rhombohedral Ga₅Al₂SbAs₆ (space group No. 160); PBEsol (remark: without LO-TO splitting); ω_max(Γ): 368 cm⁻¹
monoclinic ordered AlP₀.₈Sb₀.₂ (space group No. 8), at the lattice parameters of Ga₅P₄Sb; PBEsol; lowest optical-branch frequency at the BZ center (negative for an imaginary mode): 63.68 cm⁻¹
Mg2Y3Ag (space group P4/mmm), on the lattice of Mg2Sc3Ag; WC; electronic density of states near the Fermi level (within about 0.2 eV): 0.892 states/eV per atom
L10 IrMn (space group No. 123), +2.25% uniaxial strain parallel to [001]; PBEsol+SOC; computed bandgap: 0.0 eV
rhombohedral V₂GaC (space group No. 160); OFR2; electronic density of states near the Fermi level (within about 0.2 eV): 0.542 states/eV per atom; mean carrier speed at the Fermi energy: 3.150 10⁵ m/s
orthorhombic PH₂F₃ (space group No. 63), at a pressure of 1 GPa; PBEsol+D3 (remark: without LO-TO splitting); ω_max(Γ): 2560 cm⁻¹
rhombohedral MgZrN₂ (space group No. 166); HSE06; mean atomic volume: 11 Å3/atom
tetragonal LaAg₄Al₂ (space group No. 139); PET-OMat-S (machine-learned potential); arithmetic mean of the Voigt and Reuss shear moduli: 27.45 GPa; E_Hill: 73.87 GPa; c11: 119.8 GPa; c12: 75.81 GPa; c13: 40.52 GPa; c33: 163.7 GPa
Al4PAs3 (space group Amm2); PBEsol; computed minimum vertical band gap: 1.299 eV
cubic Ce₃CrN (space group No. 221), at the lattice parameters of Ce₃AlN; PBEsol (remark: doubtful); net magnetization: 0.4 μ_B/atom
rhombohedral SrCaNiGa (space group No. 160); MS-B86bl (remark: doubtful: it includes the strain energy of another functional's geometry); formation enthalpy: -0.3 eV atom⁻¹
monoclinic AgZnInS₃ (space group No. 8), at the lattice parameters of AgCdInS₃; r2SCAN; computed bandgap: 0.7 eV
monoclinic ordered NaInSe₁.₅Te₀.₅ (space group No. 5); HSE06; formation enthalpy: -0.9 eV atom⁻¹
trigonal ordered In₀.₂₅Al₀.₇₅N (space group No. 156), at a pressure of 4 GPa; PBEsol; lowest optical-branch frequency at the BZ center (negative for an imaginary mode): 92.85 cm⁻¹; κl,avg (300 K): 95.34 W/m-K; lattice thermal conductivity perpendicular to the c axis at 300 K: 125.0 W/m-K; phonon thermal conductivity along the c-axis at 300 K: 36.02 W/m-K; average κL at 300 K (isotopically pure): 95.86 W/m-K
trigonal Sc₂CH₂ (space group No. 164); WC; mean atomic volume: 10 Å3/atom
orthorhombic Cu₂Ag (space group No. 63), at the lattice parameters of Cu₂In; HSE06; electronic density of states near the Fermi level (within about 0.2 eV): 0.237 states/eV per atom